First-principles data

We ran r2SCAN+rVV10 on rescaled r2SCAN geometries on Cl trapped at a vacancy of Al in tetragonal TiAl3 in No. 139 (most favorable of the nonequivalent Al sites, Cl surrounded by 4 Ti and 8 Al atoms) (remark: not checked against measurements) and found that its binding energy of interstitial chlorine to the vacancy excluding ZPE (positive for attraction) is 5.03 eV and its trapping energy of interstitial chlorine at the vacancy (positive if trapping is favourable, including r2SCAN zero-point energy) is 5.05 eV. We ran PBEsol on rescaled r2SCAN geometries on Cl trapped at a vacancy of N in cubic ZrN in No. 225 (Cl coordinated by 6 Zr and 12 N) (remark: not checked against measurements; the small cell strains the interstitial, raising its energy) and found that its binding energy of interstitial chlorine to the vacancy excluding ZPE (positive for attraction) is 5.82 eV and its trapping energy of interstitial chlorine at the vacancy (positive if trapping is favourable, including r2SCAN zero-point energy) is 5.82 eV. When Cl trapped at a vacancy of Co in cubic CoAl in No. 221 (Cl coordinated by 8 Al and 5 Co) is calculated with PBEsol on rescaled r2SCAN geometries (remark: not checked against measurements; run without spin, though r2SCAN would give the crystal moments; the small cell strains the interstitial, raising its energy), the binding energy of interstitial chlorine to the vacancy excluding ZPE (positive for attraction) is 3.75 eV and the trapping energy of interstitial chlorine at the vacancy (positive if trapping is favourable, including r2SCAN zero-point energy) is 3.79 eV.